First-principles data

RPBE gives cubic ZrZn2 (Fd-3m) (cell parameters taken from ZrFe2) a D(E) averaged from about 0.2 eV below to about 0.2 eV above EF of 1.110 states/eV per atom. r²SCAN gives orthorhombic ordered Sn0.4Ge0.2Si0.4 (Imm2) (+2.4% [100] uniaxial strain, lateral dimensions fixed) a D(E) averaged from about 0.2 eV below to about 0.2 eV above EF of 0.036 states/eV per atom, an energy difference ΔE with respect to the unstrained lattice of 5.511 meV atom⁻¹ and a uniaxial stress (tension positive) of 2.750 GPa. GGA-PBEsol predicts that tetragonal Mn3Co3Al2 (P-4m2) has a D(E) averaged from about 0.2 eV below to about 0.2 eV above EF of 1.197 states/eV per atom, a degree of spin polarisation around EF of -23.91 % and a maximum local spin moment of 2.444 μ_B. DFT-LDA gives rhombohedral ordered In0.8Ga0.2Sb (R3m) (remark: doubtful) a D(E) averaged from about 0.2 eV below to about 0.2 eV above EF of 0.025 states/eV per atom. GGA-PBEsol predicts that cubic Co3LaB (Pm-3m) has a D(E) averaged from about 0.2 eV below to about 0.2 eV above EF of 0.782 states/eV per atom, a degree of spin polarisation around EF of -33.80 % and a maximum local spin moment of 0.190 μ_B. r²SCAN gives tetragonal Sr2NbZrO6 (P4/mmm) a D(E) averaged from about 0.2 eV below to about 0.2 eV above EF of 0.250 states/eV per atom. GGA-PBEsol gives orthorhombic BaZrGe2 (Pmn21) (-2% [010] uniaxial strain) a D(E) averaged from about 0.2 eV below to about 0.2 eV above EF of 0.616 states/eV per atom, an energy difference ΔE with respect to the unstrained lattice of 2.944 meV atom⁻¹ and a uniaxial stress (tension positive) of -1.821 GPa. LAK predicts that monoclinic IrPtGeSi (Pm) (biaxial ε∥ = +1.5%, (001) plane) has a D(E) averaged from about 0.2 eV below to about 0.2 eV above EF of 0.146 states/eV per atom. GGA-PBEsol gives tetragonal barium iron niobate (P4/mmm) (biaxial ε∥ = +2.4%, (001) plane) a D(E) averaged from about 0.2 eV below to about 0.2 eV above EF of 0.277 states/eV per atom, a degree of spin polarisation around EF of -34.54 %, a maximum local spin moment of 3.441 μ_B, an energy difference ΔE with respect to the unstrained lattice of 13.11 meV atom⁻¹ and a half-trace of the in-plane stress tensor (compression negative) of 6.554 GPa. revTPSS gives monoclinic Al2AsN (Cm) a D(E) averaged from about 0.2 eV below to about 0.2 eV above EF of 0.033 states/eV per atom. WC gives orthorhombic FeNiB (Fmmm) (biaxial ε∥ = -3%, (010) plane) a D(E) averaged from about 0.2 eV below to about 0.2 eV above EF of 0.841 states/eV per atom, a degree of spin polarisation around EF of -9.40 % and a maximum local spin moment of 1.618 μ_B. r²SCAN predicts that NbZrV2Si4 (Pmm2) (at 12 GPa) has a D(E) averaged from about 0.2 eV below to about 0.2 eV above EF of 0.596 states/eV per atom. GGA-PBEsol predicts that antifluorite magnesium plumbide (cell parameters taken from Mg2Sn) (remark: doubtful) has a D(E) averaged from about 0.2 eV below to about 0.2 eV above EF of 0.088 states/eV per atom. GGA-PBE predicts that TiAgCoAl (P4mm) has a D(E) averaged from about 0.2 eV below to about 0.2 eV above EF of 0.825 states/eV per atom, an average electron speed at the Fermi level of 2.864 10⁵ m/s, a degree of spin polarisation around EF of 26.06 %, a maximum local spin moment of 0.461 μ_B, a polarization-averaged intraband plasma energy of 4.124 eV and an ωp (basal plane) of 4.470 eV. r²SCAN predicts that orthorhombic TiTaNbN3 (Imm2) (ε_biax = +3.6% in the (010) plane, all other strains zero) has a D(E) averaged from about 0.2 eV below to about 0.2 eV above EF of 0.324 states/eV per atom, an energy difference ΔE with respect to the unstrained lattice of 52.43 meV atom⁻¹ and a half-trace of the in-plane stress tensor (compression negative) of 21.00 GPa. GGA-PBE predicts that monoclinic ZrSi3Ge4 (Cm) has a D(E) averaged from about 0.2 eV below to about 0.2 eV above EF of 0.212 states/eV per atom.